Calculated properties

crystal & case & method & remark & result \\
\hline
reaction Ti(C2H5)CpCl2* + H* → TiCpCl2* + C2H6* on Al-terminated γ-TiAl(110) & - & r2SCAN+rVV10//rev-vdW-DF2 & the same calculation in rev-vdW-DF2 missed its lab check; the barrier may be far too high, as the path may not begin at the reactant's lowest pose; the slab's lower magnetic state isn't used & activation energy relative to the separately adsorbed reactants 1.47 eV \\
amorphous In-Ga-Zn-O (In:Ga:Zn = 1:3:2) & O atom (neighbours Ga at 1.89 Å (which has 5 O), Ga at 1.92 Å (3 O), Zn at 1.96 Å (4 O), Zn at 2.25 Å (5 O); 3.26 Å from the defect) at an O vacancy holding one H (charge 0; as H on metal; the missing O was bonded to 2 Ga and 1 Zn; nearest metals Ga at 1.7 Å, Ga at 1.8 Å, Zn at 2.0 Å, Ga at 3.5 Å and Zn at 3.6 Å) & HSE06 on r2SCAN geometries & not checked against measurements; a learned potential made the glass; this form is never the stable one in HSE06 & contact hyperfine parameter for O-17 -38.1 MHz; ¹⁷O hyperfine coupling Axx (smallest-magnitude principal value) -29.0 MHz; principal ¹⁷O hyperfine coupling constant of intermediate magnitude -29.2 MHz; largest-magnitude principal component of the oxygen-17 hyperfine interaction -56.2 MHz \\
interstitial Co in amorphous Al2O3 & ensemble mean over amorphous models, lowest-energy site in each & PBEsol on r2SCAN geometries & not checked against measurements; a learned potential made the glass; this method may prefer other sites & trap level Et − Ev (1+/0) 3.05 eV; acceptor ionization energy (0/1-) 3.21 eV \\
β-phase ZrF4(-111) & reaction Zr* + 4 F* + 4 HCl(g) → Zr vacancy + ZrCl4(g) + 4 HF(g) at a top Zr atom (originally bonded to 6 F), in-plane supercell area: 1.80 nm2 & r2SCAN+rVV10 & this method missed its lab check on which materials etch & energy of the overall reaction per atom removed 3.53 eV \\